Computed values

Eu2Zn2GeSi (space group P-6m2, no. 187) / r2SCAN meta-GGA / V/N 22.4 Å^3/atom
Ca-Sc-Mg compound CaSc2Mg (space group P4mm, no. 99) / r2SCAN meta-GGA / per-atom electron population of the occupied Sc(3d) states 1.9 / centroid of the occupied Sc 3d PDOS (EF = 0) -0.86 eV
barium palladium arsenide (BaPd8As4) (space group I4/m, no. 87) / r2SCAN meta-GGA / bulk modulus K 113 GPa
SmRu2CP (space group Cmcm, no. 63) / r2SCAN meta-GGA / mean atoms-in-molecules (AIM) basin volume for Sm 16.3 Å³ / mean atoms-in-molecules (AIM) basin volume for Ru 15.6 Å³ / mean atoms-in-molecules (AIM) basin volume for C 11.6 Å³ / mean atoms-in-molecules (AIM) basin volume for P 15.4 Å³
Lu2O2(CO3) (space group Fmm2, no. 42) / r2SCAN meta-GGA / V/N 11.6 Å^3/atom
Ca-Cu-Sn compound CaCuSn3 (space group Cmmm, no. 65) / r2SCAN meta-GGA / closest Cu–Sn contact distance 2.50 Å / closest Ca–Sn contact distance 3.41 Å
Ba3Fe10SnO20 (space group C2/m) / r²SCAN+U / V/N 14.2 Å^3/atom
copper iron iridium oxide (Cu2FeIrO4) (space group P-3m1, no. 164) / r²SCAN+U shifted to the HSE06 gap / calculated excess of the optical onset over the energy gap 0.02 eV / photon energy at which the direct absorption coefficient reaches 10 μm⁻¹ 2.00 eV / direct absorption coefficient at 589 nm 7.3 per μm / limiting efficiency of a 0.5-micrometre-thick solar cell based on the direct absorption spectrum 29.2 %
Mg5Au2Sn2 (space group Cmce) / r2SCAN meta-GGA / resistivity–mean free path product along the worst axis 23.9 ×10⁻¹⁶ Ω m²
LiAcAsH (space group P4/nmm) / r²SCAN shifted to the HSE06 gap / calculated excess of the optical onset over the energy gap 0.35 eV / photon energy at which the direct absorption coefficient reaches 10 μm⁻¹ 2.14 eV / direct absorption coefficient at 589 nm 6.1 per μm / limiting efficiency of a 0.5-micrometre-thick solar cell based on the direct absorption spectrum 21.1 %
barium indium zirconium oxide (Ba3InZr2O9) (space group P-3m1, no. 164) / r2SCAN meta-GGA / volume dependence of the magnetic moment, ∂ln m/∂ln V 0.61 / modulus of hydrostatic compression 140 GPa
Sc-Rh-Ir compound ScRh6Ir (space group P4/mmm, no. 123) / r2SCAN meta-GGA / formation energy per atom -0.30 eV per atom
francium sodium chromium hydride (Fr2NaCrH6) (space group P-3m1, no. 164) / r2SCAN meta-GGA / density of states effective mass for electrons 1.8 m0 / effective density of states for electrons at T = 300 K 5.8e+19 cm^-3 / CB1–CB2 separation within the CBM spin channel 0.24 eV / m*_DOS,h 28 m0 / valence-band effective DOS at 300 K 3.6e+21 cm^-3 / separation of the two highest valence bands in the VBM spin channel 0.00 eV
strontium calcium oxide (Sr3CaO4) (space group Cmmm, no. 65) / HSE06 hybrid DFT / calculated band gap Eg 4.81 eV
strontium manganese protactinium oxide (Sr2MnPaO6) (space group I4/mmm, no. 139) / HSE06 hybrid DFT / size of the largest magnetic moment inside any manganese atomic sphere 3.30 μB
indium aluminum sulfide (InAlS2) (space group C2/m, no. 12) / HSE06 hybrid DFT / calculated Eg (with SOC) 0.00 eV
Tl2Cu2SeS3 (space group C2, no. 5) / r2SCAN meta-GGA / absorptive part of the interband relative permittivity at 0.5 eV 8.1 / absorptive part of the interband relative permittivity at 0.75 eV 9.1 / absorptive part of the interband relative permittivity at 1 eV 15 / absorptive part of the interband relative permittivity at 1.25 eV 16 / absorptive part of the interband relative permittivity at 1.5 eV 12 / absorptive part of the interband relative permittivity at 2 eV 8.3
K2HfTeO6 (space group Fm-3m, no. 225) / HSE06 hybrid DFT / calculated minimum direct band gap 4.40 eV / calculated Eg (with SOC) 4.37 eV / calculated minimum direct band gap with spin-orbit coupling 4.41 eV
calcium lanthanum selenide (CaLa6Se8) (space group Fm-3m, no. 225) / r²SCAN+rVV10 / lightness in the CIE L*a*b* color space 43 / a* -5 / color parameter b* 2 / CIELAB chroma 5
LaRh2GeSb (space group P4/nmm, no. 129) / HSE06 hybrid DFT / calculated band gap Eg 0.00 eV
Y4IrGe3 (space group Pmm2) / r2SCAN meta-GGA / free-carrier plasma frequency 2.69 eV / Fermi-surface rms average of vF 3.14 ×10⁵ m/s / λ × ρ0 23.6 ×10⁻¹⁶ Ω m² / plasma frequency along the direction where it is lowest 1.50 eV / plasma frequency along the direction where it is highest 3.61 eV / product of bulk resistivity and mean free path (ρ0λ) along the optimal axis 14.8 ×10⁻¹⁶ Ω m²
Mg-Ir-Sn compound MgIrSn4 (space group I4/mcm, no. 140) / r2SCAN meta-GGA / mean atoms-in-molecules (AIM) basin volume for Mg 6.5 Å³ / mean atoms-in-molecules (AIM) basin volume for Ir 24.9 Å³ / mean atoms-in-molecules (AIM) basin volume for Sn 25.7 Å³
scandium cobalt antimonide (Sc4Co3Sb4) (space group Pm, no. 6) / r2SCAN meta-GGA / per-atom electron population of the occupied Sc(3d) states 2.0 / centroid of the occupied Sc 3d PDOS (EF = 0) -2.20 eV / per-atom electron population of the occupied Co(3d) states 8.0 / centroid of the occupied Co 3d PDOS (EF = 0) -2.00 eV / per-atom electron population of the occupied Sb(5s) states 1.5 / centroid of the occupied Sb 5s PDOS (EF = 0) -10.26 eV
β-NbPd3 / r2SCAN meta-GGA / mean atoms-in-molecules (AIM) basin volume for Nb 12.9 Å³ / mean atoms-in-molecules (AIM) basin volume for Pd 16.1 Å³
Sr-Ca-Zn compound SrCa3Zn4 (space group P4/mmm, no. 123) / r2SCAN meta-GGA / ε1 at 633 nm -2.4 / dielectric loss factor ε″ at 633 nm wavelength 11
HfP2S8 (space group C2/m, no. 12) / r²SCAN+rVV10 / formation energy per atom -0.57 eV per atom
molybdenum gallium carbide (Mo2Ga2C) (space group P6_3/mmc, no. 194) / r2SCAN meta-GGA / volume-specific absorption cross-section σ_abs/V of a small sphere in H₂O (400–700 nm) 9.4 μm²/μm³ / volume-specific absorption cross-section σ_abs/V of a small sphere in H₂O (700–1350 nm) 2.8 μm²/μm³
Ni-Ir-Sn compound NiIrSn4 (space group P4/mmm, no. 123) / r2SCAN meta-GGA / bulk modulus K 111 GPa
BiCuP2Se6 (space group R-3) / r²SCAN+rVV10 shifted to the HSE06 gap / calculated excess of the optical onset over the energy gap 0.29 eV / photon energy at which the direct absorption coefficient reaches 10 μm⁻¹ 2.59 eV / direct absorption coefficient at 589 nm 0.00 per μm / limiting efficiency of a 0.5-micrometre-thick solar cell based on the direct absorption spectrum 15.2 %
Zr-Au compound Zr4Au3 (space group I4/mmm, no. 139) / r2SCAN meta-GGA / reflection dip wavelength λ_dip 570 nm / minimum reflectance of the dip 52 %
sodium lithium neptunium sulfide (NaLi2NpS4) (space group I-4m2, no. 119) / r2SCAN meta-GGA / calculated band gap Eg 0.84 eV
lanthanum copper germanide (LaCu6Ge2) (space group P4/mmm, no. 123) / r2SCAN meta-GGA / g(EF) 0.35 per eV per atom